DFT results

DFT-r2SCAN predicts that a Ga atom (bonded to 5 O; 3.19 Å from the defect) at an O vacancy with one H 2.4 Å away (charge -1; as H on metal; the missing O was bonded to 3 Ga; the metals nearest to the vacant site are Ga at 1.5 Å, Ga at 1.7 Å, Ga at 2.1 Å, Ga at 3.1 Å and Zn at 3.4 Å) in amorphous Ga-Zn oxide (Ga:Zn = 5:1) (remark: such values missed their lab check; a learned potential made the glass; metals trap two of the electrons) has a ⁷¹Ga quadrupolar coupling constant C_Q of -14.4 MHz and an asymmetry parameter of the nuclear quadrupole interaction of 0.72.